With r2SCAN+rVV10, we obtain for SiH2(NEt2)2 adsorbed on hydroxylated β-Ga2O3(010), with 5.8 terminal OH and 5.8 bridging OH per nm² (coverage 0.49 per nm², intact) (remark: at best metastable, as a reacted form is lower in r2SCAN+rVV10) an E$_{def}$(surface) of 0.11 eV, a molecular deformation energy on adsorption of 0.22 eV, an interaction energy of the strained adsorbate and surface in the distortion/interaction analysis of -1.49 eV and a nonlocal dispersion contribution to the adsorption energy of -0.71 eV.

Calculations on SiH$_2$Cl$_2$ on an initially clean TiO$_2$(001) surface, anatase polymorph (intact molecule, surface coverage 0.78 nm^-2) with r2SCAN+rVV10 (remark: partly dissociated, with a bond stretched by over 18%; the real surface's reconstruction is left out; the surface is metastable, as it has a lower form; at best metastable, as a reacted form is lower in r2SCAN+rVV10) yield an E$_{def}$(surface) of 1.31 eV, a molecular deformation energy on adsorption of 2.70 eV, an interaction energy of the strained adsorbate and surface in the distortion/interaction analysis of -6.01 eV, a nonlocal dispersion contribution to the adsorption energy of -0.33 eV, a ZPE change on adsorption of 0.05 eV and a highest harmonic vibrational frequency of the adsorbate of 2256 cm-1.